Computed values

formula & space group & case & method & result \\
\hline
BiSrS2F & P4/nmm, tetragonal & atomically thin sheet, 1-layer & HSE06@PBE & CBM depth below vacuum 4.16 eV \\
ZrO2 & - & (010) surface slab, thickness ≈ 8 Å, Hf substituted for the outermost Zr & PBE & CBM depth below vacuum 1.89 eV \\
inverse Heusler NiFe2Si(110) & - & thickness t = 5.9 Å & PBEsol & electron work function 4.86 eV \\
RbC8(10-10) & P6/mmm, hexagonal & thickness t = 8.5 Å & LDA & specific surface energy 3.12 J/m2 \\